Calculations on Bi3Co/zirconia with r2SCAN meta-GGA (remark: a learned potential made the glass; this method failed a lab check: effective work function on HfO₂) yield an effective work function (EWF) of 4.42 eV.
With r2SCAN+rVV10 with HSE06 band edges, we obtain for an YIr2(110)/gallium antimonide (110) Schottky contact (remark: this method failed a lab check: a barrier's change between two metals on one substrate) a barrier height ΦBn of 0.503 eV and a barrier height ΦBp of 0.112 eV.